{"compound": "BrScSe", "space_group": "#59", "method": "HSE06", "theoretical energy band gap of an isolated layer [eV]": 2.50}
{"compound": "molybdenum phosphide(0001)", "space_group": "#187", "system": "Mo-terminated, with P beneath and, on the other side, P-terminated, with Mo beneath", "method": "r²SCAN", "average surface energy of the two slab faces [J m-2]": 3.00, "half the trace of the mean surface stress tensor (tensile positive) [N/m]": 3.1}
{"compound": "Cu6TaNbSe8", "space_group": "F-43m", "system": "Ni on Nb's site", "method": "r²SCAN with HSE06 band edges", "zero-phonon transition energy for hole capture by the q = -1 defect [eV]": 1.31, "relaxation energy E_rel (hole capture, initial charge -1) [eV]": 0.06, "vertical emission energy for radiative hole capture by the -1 state [eV]": 1.25, "emission FWHM at room temperature for hole capture in charge state -1 [eV]": 0.13}
{"compound": "cubic rubidium nickel fluoride(210)", "system": "terminated by half a layer of RbF, with NiF₂ beneath", "method": "r²SCAN+U", "Rb surface-atom displacement along the outward normal, referenced to the slab center [Å]": -0.04, "F surface-atom displacement along the outward normal, referenced to the slab center [Å]": 0.03}
{"compound": "β-cobalt sulfate(100)", "system": "O-terminated, with S and 3 O beneath", "method": "r²SCAN+U", "γ_surf [J m-2]": 0.83}
{"compound": "CuP₃Si₂", "space_group": "#9", "system": "electron trapped by its own lattice distortion", "method": "r²SCAN", "remark": "no self-trapped carrier was found", "polaron stabilization energy [eV]": 0.00}
{"compound": "Mg₂SeTe", "space_group": "#122", "system": "Br replacing Se, growth conditions giving the lowest defect formation energy", "method": "r²SCAN+rVV10 with HSE06 band edges", "defect formation energy of the +1 charge state for E_F at the valence band edge [eV]": -1.64, "defect formation energy of the 0 charge state for E_F at the valence band edge [eV]": 1.51, "defect formation energy of the -1 charge state for E_F at the valence band edge [eV]": 4.81}
{"compound": "MnSnS4", "space_group": "P2/m", "method": "HSE06", "theoretical energy band gap of an isolated layer [eV]": 1.40}